Simulation summary

Compound; Space group; System; Functional; Result
CsVSSe2; P-1; -; MACE-MPA-0 (machine-learned potential); bulk modulus 12 GPa
Be3ZnS2Se2; R3m, No. 160; (0001) biaxial strain, ε = -4.5%; PBEsol; volume 15.6 Å³/atom